First-principles data

tetragonal NbSeF2 [P4/mmm] by PBEsol → bulk modulus B0 102 GPa